Computed values

Calculations on the breakup of surface-bound Ir(CH2CHCH2)3 into adsorbed Ir(CH2CHCH2)2 and CH2CHCH2 fragments on the (211) face of iridium already carrying 7.7 CO per square nanometer (slab area 1.82 × 10⁻¹⁴ cm² per cell) with harmonic transition-state theory on RPBE//rev-vdW-DF2 (remark: any barrier to entering the layer is left out; may be too fast, as any rise to the separated fragments isn't counted) yield a decadic logarithm of the reactive sticking coefficient at 300 °C in the absence of blocking by the layer of -26.6. With ωB97X-D3(BJ), we obtain for gaseous Hf(NHSi(OSiH3)3)CpCl2 a total dipole moment of 2.97 D. Calculations on the Si(Hf)-S(O) complex in monoclinic HfO2 (space group P21/c, monoclinic) (charge +1, spin 1/2, on the O site with 4 Hf at a mean 2.20 Å, about C1 symmetry, nucleus: Si with 4 O at 1.66 to 1.83 Å and 1 S at 2.18 Å, part of the defect, 2.18 Å from the atom with the most spin) with PBEsol on HSE06 geometries (remark: this charge is never the stable one; the isotropic part lacks core polarization) yield an isotropic part of the ²⁹Si hyperfine tensor of 6.32 MHz and a ²⁹Si dipolar hyperfine coupling T (A∥ = a_iso + 2T) of 0.33 MHz. Calculations on cyclo[CH2CHCHCHCHCH] ligand loss from Ru(cyclo[CH2CHCHCHCHCH])(CO)3* to give Ru(CO)3* and cyclo[CH2CHCHCHCHCH]* on Al/Ru-terminated RuAl(110) with rev-vdW-DF2 (remark: an earlier saddle may be higher) yield a length of the breaking Ru-C bond in the transition state of 3.15 Å, a magnitude of the imaginary frequency at the transition state in the rigid-slab approximation of 111 cm^-1, a net Bader charge of the adsorbate at the transition state of -1.55 e and a zero-point energy correction to the forward activation energy of 0.03 eV. Calculations on an O atom (bonded to 4 Ga at 1.86 to 2.21 Å) in amorphous indium gallium oxide with an atomic In:Ga ratio of 1:2 (defect-free, melt-quenched sample 8) with LAK on r²SCAN geometries (remark: such values missed their lab check; a learned potential made the glass) yield a ¹⁷O quadrupole coupling C_Q (eQV_zz/h) of 2.61 MHz. With r²SCAN ΔSCF on r²SCAN+rVV10 geometries, we obtain for a C atom (bonded to 3 H and C; one of 2 alike) of intact adsorbed acetylacetone (enol) on bare cubic TaN(100), distorted (coverage 0.65 per nm²) (remark: not checked against measurements; the thin slab distorts; the surface is metastable, as it has a lower form; the slab is probably too thin, so it may be 0.4 eV off; at best metastable, as a reacted form is lower) a core-level C 1s binding-energy shift (relative to C bonded to 3 H and C in gaseous Hacac, a mean over 2 such atoms, after adding the adsorbate-free surface's work function) of -2.42 eV, an initial-state part of the C 1s shift (relative to C bonded to 3 H and C in gaseous Hacac, a mean over 2 such atoms, after adding the adsorbate-free surface's work function) of -0.37 eV and a final-state (screening) part of the C 1s shift (relative to C bonded to 3 H and C in gaseous Hacac, a mean over 2 such atoms, after adding the adsorbate-free surface's work function) of -2.05 eV. Calculations on an As vacancy near the interface of pseudomorphic In0.5Ga0.5As on InP(001) (0.8 Å into the In0.5Ga0.5As from interface 1, at a site bonded to 1 Ga + 3 In) with TASK (remark: one site in one model; the same calculation in HSE06 missed its lab check) yield an ε(+1/-1) − E_VBM, In0.5Ga0.5As of 0.51 eV. With LAK on r²SCAN geometries, we obtain for an O atom (bonded to 1 Ga and 2 Zn at 1.83 to 2.02 Å) in a-InGaZnO (In:Ga:Zn = 1:3:6) (defect-free, melt-quenched sample 6) (remark: such values missed their lab check; a learned potential made the glass) a ¹⁷O quadrupole coupling C_Q (eQV_zz/h) of 4.70 MHz. With r2SCAN, we obtain for B on N's site next to N on B's site in h-BN (space group P63/mmc) (at the measured lattice, charge 0, C1 but nearly Cs symmetry) a minimum B-N bond distance at the defect in the 96-site cell with one k-point of 1.336 Å and a total magnetic moment (spin contribution) of 0 μB. With r2SCAN, we obtain for a Ga atom (neighbours O at 1.85, 1.88, 1.90 and 1.94 Å; nearest metal Ga at 2.87 Å; 3.09 Å from the defect) at interstitial H (charge +1; as a hydroxyl; nearest metals Ga at 2.4 Å, Zn at 2.5 Å, Ga at 3.0 Å, Ga at 3.1 Å and Ga at 3.2 Å) in amorphous gallium zinc oxide with an atomic Ga:Zn ratio of 5:1 (remark: such values missed their lab check; a learned potential made the glass) a ⁷¹Ga C_Q of 32.8 MHz and an EFG asymmetry parameter η of 0.13. Calculations on Al randomly substituted for Y in orthorhombic AlY (space group Cmcm, orthorhombic) (defect-to-lattice-site ratio 6.2:100, corresponding to 12% of the yttrium positions) with LDA on PBEsol geometries (remark: even the perfect host changes shape in PBEsol, so it may not keep this structure; the lattice partly rebuilt itself on relaxing; a cell changed shape, which a film might not allow) yield a density of states at the Fermi level of 0.88 states/(eV atom). With optB88-vdW//rev-vdW-DF2, we obtain for the reaction Al(CH3CH(CH2)CH3)2I* → Al(CH3CH(CH2)CH3)I* + CH3CH(CH2)CH3* on Al/Cu-terminated η2-CuAl(001) (axes b < c < a) (remark: the same calculation in rev-vdW-DF2 missed its lab check; no saddle was found on the path) a ΔE_max of the proposed path vs. adsorbed reactant of 0.05 eV and an Ea,app along the proposed path (gas-phase reactant as reference) of -2.04 eV. Calculations on an N dangling bond (backed by two Si) with added F near the interface of Si3N4 on the polar faces of GaN (amorphous Si3N4 on GaN(000-1) (N face), interface no. 2, 1.8 Å from the interface into the Si3N4) with HISS (remark: one site in one model; a metastable level in HSE06; a lower structure may be missing; a nearby site is lower; a lower state of another sort isn't counted; the carrier is trapped on other atoms nearby; the same calculation in HSE06 missed its lab check) yield an ε(+1/0) − E_VBM, GaN of 1.45 eV. Calculations on the etch step (*N)2(*NH)Si(NH2) + HF(g) + HF(g) → (*N)2(*NH)SiF + HF(g) + NH3(g) (HF replacing NH2, with a second HF as the proton's relay) on amorphous Si3N4 with 4.3 NH2 and 4.3 NH per nm² (at the Si that starts bonded to N at 1.71, N at 1.71, N at 1.81 and N at 1.85 Å, whose 1.71 Å bond breaks, 1.16 nm² cell) with r²SCAN+rVV10 (remark: not checked against measurements; its edge-sharing tetrahedra may be unusually reactive; one patch of a glass that a learned potential made; one site of one small amorphous model; the surface is metastable, as it has a lower form) yield a net energy change from isolated reactants to isolated products of -1.01 eV. With r²SCAN ΔSCF on r²SCAN+rVV10 geometries, we obtain for a C atom (bonded to 2 C and O) of intact adsorbed hexafluoroacetylacetone (enol) on TiN(111), with a full layer of NH in the places of the next N (coverage 1.08 per nm²) (remark: not checked against measurements; an idealized termination; a bond of the surface opens) a core-level C 1s binding-energy shift (relative to C bonded to O and 2 C in gaseous Hhfac, 1.23, 1.43 and 1.54 Å from its heavy neighbours, after adding the adsorbate-free surface's work function) of -5.77 eV, an initial-state part of the C 1s shift (relative to C bonded to O and 2 C in gaseous Hhfac, 1.23, 1.43 and 1.54 Å from its heavy neighbours, after adding the adsorbate-free surface's work function) of -3.34 eV and a final-state (screening) part of the C 1s shift (relative to C bonded to O and 2 C in gaseous Hhfac, 1.23, 1.43 and 1.54 Å from its heavy neighbours, after adding the adsorbate-free surface's work function) of -2.43 eV. Calculations on the reaction RhCl(CO)2* + H* → Rh(CO)2* + HCl* on Al/Rh-terminated RhAl(110) precovered with 11.9 H per nm² (1.01 nm² cell) with optB88-vdW//rev-vdW-DF2 (remark: the same calculation in rev-vdW-DF2 missed its lab check on clean surfaces' barriers) yield an activation barrier from reactants adsorbed at infinite separation of 1.28 eV.